Calculated properties

Calculations on cubic ZnZrRuRh (F-43m) with PBEsol yield a volume of 15.0 Å³ per atom. Calculations on cubic MgLaCu2 (Fm-3m) with PBEsol yield a volume of 19.6 Å³ per atom. Calculations on Ba2ScZrO6 (Fm-3m) with r2SCAN yield a volume of 14.8 Å³ per atom. With r2SCAN, we obtain for monoclinic Rh2SbAsSe2 (P21) a volume of 19.0 Å³ per atom.